First-principles data

| formula | theory | remark | harmonic Gibbs free energy of adsorption at 10 Pa and 200 °C [eV] | harmonic Gibbs free energy of adsorption at 10 Pa and 300 °C [eV] | harmonic Gibbs free energy of adsorption at 10 Pa and 400 °C [eV] |
|---|---|---|---|---|---|
| CH₃CHCH₂ on the (111) surface of molybdenum | optB88-vdW//rev-vdW-DF2 | the same calculation in rev-vdW-DF2 missed its lab check on binding energies | -0.20 | 0.07 | 0.33 |